Simulation summary

We ran r2SCAN+rVV10 on the reaction N-H* + N-SiHCl2* → (N)2SiHCl* + HCl (later ligand exchange; following N-H* + SiHCl3 → N-SiHCl2* + HCl; the grafted Si is bonded to one NH of the surface) on β-Si3N4(0001) with 6.0 NH2 and 6.0 NH per nm² (1.50 nm² cell) (remark: not checked against measurements) and found that its energy of reaction to the separated products is 1.88 eV, its E_rxn to the isolated products, best site sampled is 1.14 eV, its E_rxn, adsorbed final state, no desorption is 0.96 eV and its energy cost of desorbing the gaseous product from the surface is 0.93 eV.

We ran r2SCAN+rVV10//rev-vdW-DF2 on the reaction Ti(C2H5)Cl3* + H* → TiCl3* + C2H6* on Al-terminated γ-TiAl(110) (remark: this method puts whole depositions too far uphill; the energy of spin polarization is rev-vdW-DF2's; the slab's lower magnetic state isn't used) and found that its energy of reaction with all species adsorbed separately is 0.34 eV.

When the dissociation of Al(CH3CH(CH2)CH3)Br* into Al(CH3CH(CH2)CH3)* and Br* on Al/Sc-terminated Al3Sc(111) is calculated with rev-vdW-DF2 (remark: this method puts whole depositions too far uphill), the energy of reaction with all species adsorbed separately is -0.02 eV.

We ran rev-vdW-DF2 on the reaction MoO2F* → MoOF* + O* on Mo(321) (remark: this method puts whole depositions too far uphill) and found that its energy of reaction with all species adsorbed separately is -0.37 eV.

When the reaction PH2(tBu) → C4H10P* + H* (by P-H scission, with the H going to the surface's O, opening one of the surface's Si-O bonds; PH2(tBu) = (tert-butyl)phosphine) on amorphous SiO2 with a methylated surface, used as a model of SiOCH, having 2.8 Si-CH3 and 1.4 OH per square nanometer (A = 1.45 nm² per cell) is calculated with HSE06-D3(BJ)//r2SCAN+rVV10 (remark: not checked against measurements; one patch of a glass that a learned potential made; the slab may have a lower form), the energy change of reaction from isolated reactants to adsorbed products is 1.46 eV.

We ran optB88-vdW//rev-vdW-DF2 on the reaction SiOH* → OH* + Si* on Ru(0001) (remark: not checked against measurements) and found that its energy of reaction with all species adsorbed separately is 0.79 eV.

When the reaction O-GaEt2* + H2O → O-GaEt(OH)* + C2H6 (co-reactant's ligand exchange; following O-H* + GaEt3 → O-GaEt2* + C2H6; the grafted Ga is bonded to two O of the surface) on amorphous InGaZnO4 surface with an OH density of 6.9 nm⁻² (A = 1.16 nm² per surface cell) is calculated with r2SCAN+rVV10 (remark: not checked against measurements; one patch of a glass that a learned potential made), the net reaction energy including product desorption, from separated reactants to separated products is -0.90 eV, the energy of reaction from isolated reactants to isolated products, at the best site identified is -1.18 eV, the energy of the adsorbed products relative to the separated reactants, before desorption is -1.18 eV and the energy cost of desorbing the gaseous product from the surface is 0.28 eV.

When *CCHCHC + *O → *CCHCC + *OH on Co(0001) is calculated with r2SCAN+rVV10//rev-vdW-DF2 (remark: not checked against measurements; its magnetic state may differ from rev-vdW-DF2's), the energy of reaction with all species adsorbed separately is 0.12 eV.

When the reaction HfCl4 → HfCl3* + Cl* at a full inhibitor layer of butylphosphonic acid (bound by BuPO3H2 → PC4H10O3* + ½ H2; 5.4 per nm²), less one molecule per cell, on pristine W(110) (A = 1.48 nm² per cell) is calculated with r2SCAN+rVV10 (remark: not checked against measurements; the inhibitors move aside, over an unknown barrier; the reference layer relaxed to a lower form), the energy change of reaction from isolated reactants to adsorbed products is -0.83 eV.

We ran r2SCAN+rVV10 on the reaction RuO4 → RuO3* + O* at a full inhibitor layer of benzotriazole (bound by benzotriazole → C6H4N3* + ½ H2; 5.0 per nm²), less one molecule per cell, on pristine TiN(100) (A = 1.78 nm² per cell) (remark: not checked against measurements) and found that its energy change of reaction from isolated reactants to adsorbed products is -4.75 eV.

When the reaction N(CH3)2* → CH3NCH2* + H* on Al/Rh-terminated RhAl(110) is calculated with r2SCAN+rVV10//rev-vdW-DF2 (remark: not checked against measurements), the energy of reaction with all species adsorbed separately is -0.07 eV.

When the reaction AlHBr2* → AlBr2* + H* on Al-terminated Al3Ta(110) is calculated with optB88-vdW//rev-vdW-DF2 (remark: this method puts whole depositions too far uphill), the energy of reaction with all species adsorbed separately is 0.70 eV.

We ran r2SCAN+rVV10 on the etch step *InF4 + *O + HF(g) + HF(g) → *InF4-F + *O-H + HF(g) (HF splitting its H-F bond over InF4 and O, with a second HF as the proton's relay) on fluorinated bixbyite In2O3(111) with 10.1 F/nm² (surface area of 1.78 nm² per cell) (remark: not checked against measurements; the surface has many forms, and lower ones may exist) and found that its reaction energy ΔE = E(separated products) − E(separated reactants) is -0.96 eV, its ΔE from separated reactants to adsorbed products, prior to desorption is -1.80 eV and its desorption energy of the gaseous reaction product is 0.84 eV.

When protonation of adsorbed acac by CH3OH* to form Hacac* and CH3O* on Ir(111) (Hacac: acetylacetone (enol), acac: acetylacetonate) is calculated with optB88-vdW//rev-vdW-DF2 (remark: not checked against measurements), the energy of reaction with all species adsorbed separately is 0.29 eV.

When the reaction HI* + O* → OH* + I* on Si-terminated hexagonal MoSi2(10-11) is calculated with optB88-vdW//rev-vdW-DF2 (remark: not checked against measurements; the surface itself rearranges), the energy of reaction with all species adsorbed separately is -1.33 eV.

When the reaction O-H* + Mo(C6H6)2 → O-Mo(C6H6)(C6H6·H)* on amorphous HfO2 surface with an OH density of 6.7 nm⁻² (A = 1.19 nm² per cell) is calculated with r2SCAN+rVV10 (remark: not checked against measurements; a structure isn't fully relaxed; one patch of a glass that a learned potential made), the energy change of reaction from isolated reactants to adsorbed products is -0.15 eV.